At the HSE06 on r2SCAN geometries level, an O atom (bonded to 2 In and 2 Ga; 2.88 Å from the defect) at an O vacancy (charge 0; the missing O was bonded to 2 In and 2 Zn; nearest metals In at 1.5 Å, Zn at 2.3 Å, In at 2.3 Å, Zn at 3.3 Å and Ga at 3.4 Å) in amorphous InGaZnO4 with a low mass density of 5.24 g cm⁻³ (remark: such values missed their lab check; a learned potential made the glass) shows a C_Q(¹⁷O) of 3.01 MHz.